Cd4S3Se [P3m1]
functional: PET-MAD-S 1.6 (machine-learned potential)
bulk modulus: 57 GPa

CSi5 [P3m1]
functional: PET-MAD-S 1.6 (machine-learned potential)
bulk modulus: 105 GPa